Computed values

At the DFT (r2SCAN) level, a Te dopant on an O site in monoclinic HfO₂ (at the O site with 4 Hf neighbors (average distance 2.20 Å), spin moment 1 μB in the +3 charge state and 0 μB in the +2 charge state, with the +2 charge state in a metastable structure) (remark: it has rearranged away from the named sites; one charge is never the lowest (negative U); such energies were too low in their lab check) shows an Eem^vert (e⁻ capture, initial q = +3) of 1.68 eV and a Franck-Condon photoionization energy for electron release from charge +2 of 4.01 eV.